First-principles data

With PET-MAD-S 1.6 (machine-learned potential), we obtain for Al6P2As3Sb (Cm) a formation energy of -0.56 eV/atom.

With rev-vdW-DF2, we obtain for 2H-tungsten(IV) sulfide (P63/mmc) a lattice constant a of 3.170 Å, a lattice constant c of 12.40 Å, a density of 7.631 g/cm³, a mean distance to the nearest neighbour of 2.416 Å and a mean spacing of the layers of 6.201 Å. As measured, it has a = 3.15, c = 12.3 Å (C7) and a density of 7.75 g/cm³ (tungstenite).

With MEAM (force field), we obtain for a MoPt2-type VPt2(001) slab (4.2 Å film) a surface energy of 2.92 J/m2.

With PBE+D3(BJ), we obtain for a sheet of Ge5SiP6 (Cm) (2 layers) a mean distance to the nearest neighbour of 2.338 Å, a height between the outermost atoms of 11.00 Å and a mean spacing of the layers of 6.149 Å.

With GGA-PBE, we obtain for ZrSnSi2O8 (I-4m2) a volume of 11.1 Å³/atom.

With rev-vdW-DF2, we obtain for a 2D sheet of MoReS2Se2 (Cm) (1 layer) a cleavage energy of 0.46 J/m2.

With PBE+U, we obtain for a double perovskite Sr2CoReO6(100) slab (8.4 Å film) (remark: not the ground state; doubtful) a net magnetic moment of 0.27 μB/atom.

Calculations on Al substituting for Pb in Ag5Pb2O6 (P-31m) (25% Al) with GGA-PBE yield a density of states within about 0.4 eV of the Fermi level of 0.083 states/eV per atom.

Calculations on a neutral As vacancy (site 1 of 3) in Al5PSbAs3 (P1) (30-atom cell, from the pure elements) with r²SCAN (remark: doubtful: it includes the strain energy of another functional's geometry) yield a formation energy of 4.43 eV.

Calculations on a neutral N vacancy (next to 1 Ga and 3 In) in In2GaAlN4 (Pm) (32-atom cell, from the pure elements) with PBE+D4 (remark: doubtful: it includes the strain energy of another functional's geometry) yield a formation energy of 1.91 eV.

With PBE0, we obtain for ScInO3 (R32) a computed band gap of 5.00 eV.

Calculations on MoFe2B4 (Immm) with GGA-PBEsol yield a formation energy of -0.47 eV/atom.

Calculations on a marcasite iron ditelluride(010) slab (9.2 Å film) with GGA-PBEsol (remark: doubtful) yield a mean distance to the nearest neighbour of 2.464 Å, a distance between the film's outermost nuclei of 8.059 Å and a shortest distance between two atoms of 2.397 Å.

With HSE06@PBE, we obtain for a sheet of BiSbSeTe2 (C2/m) (1 layer) a computed smallest direct gap of 1.409 eV.

Calculations on a CuPt-ordered GaP0.5As0.5(11-20) slab (3.9 Å film) with PW91 (remark: doubtful: it includes the strain energy of another functional's geometry) yield a surface energy of 0.54 J/m2.

Calculations on N on the C site (NC) (site 2 of 3) in moissanite-6H (carborundum) (1 in 24) with LDA (remark: doubtful) yield a net spin moment of the cell of 0.152 μB and a largest spin moment on one atom of 0.024 μB.

Calculations on Cd3SSeTe (Imm2) with HSE06@PBE yield a computed band gap of 1.18 eV.

Calculations on a lanthanum yttriate(11-20) slab (P3m1) (5.7 Å film) with PBE0@PBE yield an electron affinity of 0.83 eV.

With rVV10, we obtain for a 2D sheet of LiSbO2 (P4mm) (3 layers) a hole mass (harmonic mean over directions) of 0.726 m_e.

Calculations on a niobium monophosphide(110) slab (I41md) (7.0 Å film) with rSCAN (remark: doubtful: it includes the strain energy of another functional's geometry) yield a surface energy of 2.28 J/m2.

Calculations on an indium metal(110) slab (Im-3m) (10.5 Å film) with LDA (remark: doubtful: it includes the strain energy of another functional's geometry) yield a surface energy of 0.48 J/m2. Experiment gives In (phase not stated) a mean surface energy of 0.674 J/m² (high temperature, printed temperature unit doubtful).

Calculations on the (11-20) surface of IrPtAu2 (P-6m2) (6.9 Å film) with LDA yield a mean distance to the nearest neighbour of 2.599 Å, a distance between the film's outermost nuclei of 5.630 Å and a shortest distance between two atoms of 2.449 Å.

With PET-OMAD-S (machine-learned potential), we obtain for a SnSi2(110) slab (Imma) (7.7 Å film, hydrogen-capped) a surface energy relative to the bulk and H2 molecules of 0.189 J/m².

With GGA-PBEsol, we obtain for In on the Al site (InAl) (site 1 of 4) in Nb3Al5 (Pmmm) (1 in 20) a substitution energy of 0.82 eV.

With PBE+D3(BJ), we obtain for ordered HfTe0.5Se1.5 (P3m1) a computed band gap of 0.00 eV.

Calculations on CsKMnH6 (F-43m) with GGA-PBEsol yield a lattice constant a of 8.492 Å, a density of 2.527 g/cm³, a mean distance to the nearest neighbour of 1.956 Å and a shortest distance between two atoms of 1.647 Å.

With GGA-PBE, we obtain for the (001) surface of AlPO4 (P21) (4.5 Å film) an electron affinity of 2.73 eV.

With LDA+U, we obtain for a zinc monoxide(10-10) slab (11.2 Å film) a computed band gap of 1.41 eV. In the lab, bulk ZnO (wurtzite, P63mc) shows a band gap of 3.4 eV (300 K).

Calculations on FeCo2Zn (P4/mmm) with GGA-PBE yield an elastic constant C12 of 139.6 GPa, an elastic constant C13 of 144.4 GPa, an elastic constant C33 of 177.0 GPa, an elastic constant C44 of 125.6 GPa, a largest spin moment on one atom of 2.666 μB and a Poisson's ratio (Hill average) of 0.309.

With rev-vdW-DF2, we obtain for a CuScSe2(110) slab (I-42d) (6.0 Å film) a computed smallest direct gap of 1.204 eV.

With MACE-MPA-0 (machine-learned potential), we obtain for a L12 NbRu3(111) slab (4.5 Å film) a surface energy of 2.05 J/m2.

Calculations on a 2D sheet of ordered Sb2Se1.5S1.5 (P2/m) (1 layer) with r2SCAN+rVV10 yield an electron affinity of 4.94 eV.